We ran HSE06 with spin-orbit coupling on palladium scandium sulfide (Pd<sub>3</sub>Sc<sub>2</sub>S<sub>6</sub>) [P6<sub>3</sub>/mmc, #194] and found that its minimum direct gap minus fundamental gap from HSE06 with spin-orbit coupling is 0.00 eV and its HSE06 band gap reduction due to spin-orbit coupling is 0.00 eV.
When thallium gold selenide (TlAuSe) [Cmcm, #63] is calculated with HSE06 with spin-orbit coupling, the minimum direct gap minus fundamental gap from HSE06 with spin-orbit coupling is 0.05 eV and the HSE06 band gap reduction due to spin-orbit coupling is 0.23 eV.
When KNbMoO6 [P4bm] is calculated with HSE06 with spin-orbit coupling, the minimum direct gap minus fundamental gap from HSE06 with spin-orbit coupling is 0.00 eV and the HSE06 band gap reduction due to spin-orbit coupling is 0.00 eV.
When Si<sub>2</sub>BAs [C222, #21] is calculated with HSE06 with spin-orbit coupling, the minimum direct gap minus fundamental gap from HSE06 with spin-orbit coupling is 0.00 eV and the HSE06 band gap reduction due to spin-orbit coupling is 0.02 eV.